Calculated properties

When PdNiSi2 [P21/m] is calculated with SevenNet-l3i5 (machine-learned potential) (remark: without LO-TO splitting), the highest Γ-point phonon frequency is 364 cm^-1. When a film with its surfaces parallel to the (0001) planes of Si3N4 (around 7 angstroms thick, outermost nitrogen swapped out for arsenic) is calculated with GGA-PBE, the VBM depth below vacuum is 5.33 eV. Measurements on SiO2 (amorphous) find an ionisation energy of 9.4 eV. We ran HSE06@PBE on the (010) surface of SiO2 [Cc] (4.4 Å film) and found that its VBM depth below vacuum is 9.66 eV. When CdMnSe2 [R3m] is calculated with GGA-PBE, the lowest zone-centre optic mode frequency (negative when imaginary) is 39.27 cm^-1. When an As-for-S substitution (As_{S}) (next to 3 Pt) in SnPtS4 [P-3m1] (substituted fraction x = 1/16) is calculated with r²SCAN+D3(BJ), the a-axis length is 3.628 angstrom, the cell parameter along the c axis is 10.84 angstrom, the mean dopant-site bond length (CN = 3) is 2.455 angstrom and the change in average atomic volume is -1.069 %. When Cs2PtCl3F3 [Fmm2] is calculated with r²SCAN, the average high-frequency dielectric constant is 2.638 and the directionally averaged long-wavelength refractive index is 1.624. We ran DFT-LDA on a two-dimensional structure of ScVTe10 [Amm2] (1 layer thick) and found that its spin polarization ratio near the Fermi energy is 45.58 % and its largest local magnetic moment (spin contribution) is 0.831 Bohr magnetons. When the (100) facet of SnPtTe4 [C2/m] (21.9 Å thick) is calculated with r²SCAN, the average DOS within approximately ±0.2 eV of the Fermi level is 0.349 states/eV per atom. When the (10-10) facet of Sc2InN3 [P-3m1] (8.4 Å thick) is calculated with GGA-PBEsol, the VBM depth below vacuum is 3.73 eV. When a (111) film of Cr (about 7 Å thick, with V for the outermost Cr) is calculated with DFT-LDA, the average DOS within approximately ±0.2 eV of the Fermi level is 1.070 states/eV per atom. When a S-for-Bi substitution (S_{Bi}) in zinc blende GaBi (substituted fraction x = 1/16) is calculated with r²SCAN, the average DOS within approximately ±0.4 eV of the Fermi level is 0.149 states/eV per atom. Experiment gives AlAs (zincblende, F-43m) an electron affinity of 3.5 eV (298 K). When the (10-10) facet of WZ AlAs (17.4 Å thick) is calculated with HSE06@PBE, the electron affinity χ is 3.52 eV. When Sn5SiGe6 [P31m] is calculated with GGA-PBEsol, the G_H is 33.55 GPa, the VRH-averaged elastic modulus E is 83.95 GPa, the max. Γ phonon freq. (computed cell) is 359.9 cm^-1, the ΔH_mix relative to SiGe (P63mc) and SnGe (P63mc) is 8.78 meV atom⁻¹, the polycrystalline Poisson's ratio ν (Hill average) is 0.251 and the empirically estimated Vickers hardness is 5.066 GPa. We ran HSE06@PBE on the (111) facet of antifluorite K2S (12.7 Å thick) and found that its computed E_gap is 2.95 eV. We ran GGA-PBEsol on the (001) facet of InCl [Cmcm] (11.3 Å thick) and found that its VBM depth below vacuum is 5.11 eV. When TiWAlC [P-3m1] is calculated with GGA-PBE, the average DOS within approximately ±0.4 eV of the Fermi level is 0.367 states/eV per atom.